Crystal, Symmetry, Case, Functional, Remark, Result
W2Mo2SSe7, P3m1, -, DFT (r2SCAN), -, calculated Eg (direct) 0.797 eV
Ti2Li, I4/mmm, on the lattice of Ti2Ag, PET-OMAD-S (machine-learned potential), without LO-TO splitting, top zone-centre optical mode 380 1/cm
BaCaAu2Ag2, P-3m1, under 8 GPa pressure, DFT (r2SCAN), -, density of states within about 0.2 eV of the Fermi energy 0.298 states/eV per atom
Li6AsO5I, F-43m, -, SevenNet-l3i5 (machine-learned potential), -, average volume per atom 12.6 A^3/atom
ZnSiPSb, Cc, "under biaxial strain of +1.5% in the (001) plane, other dimensions fixed", TASK, -, calculated bandgap 1.46 eV
NbW2CN2, Amm2, -, PBEsol+DMFT, -, calculated bandgap 0.00 eV
AgAl4Si, I41/amd, -, LAK, -, density of states within about 0.4 eV of the Fermi energy 0.276 states/eV per atom
SrCd5O6, C2/m, -, DFT (r2SCAN), -, average volume per atom 13.6 A^3/atom
In3PAs2, Imm2, -, MVS, -, conduction-band effective mass 0.09 m_e
TiHf2V, F-43m, -, DFT (r2SCAN), doubtful, average volume per atom 19.5 A^3/atom
NbMo5, Cmmm, in the unit cell of VMo5, DFT (PBEsol), -, intrinsic resistivity at 300 K 4.6 uOhm cm
ordered Ba0.5Sr0.5Te, P4/mmm, -, PET-OMat-S+D3(BJ) (machine-learned potential), -, average volume per atom 39.8 A^3/atom
CsKAs2O4, C2, -, DFT (r2SCAN), -, hole effective mass (harmonic mean over directions) 3.023 m_e
ScCu4Cd, F-43m, in the unit cell of ScCu4In, DFT (PBEsol), -, calculated bandgap 0.00 eV
ScHfTi2Sb2, I4mm, -, DFT (r2SCAN), -, density of states within about 0.4 eV of the Fermi energy 0.774 states/eV per atom
CsScSeTe, R3m, -, DFT (PBEsol), -, conduction-band effective mass 0.57 m_e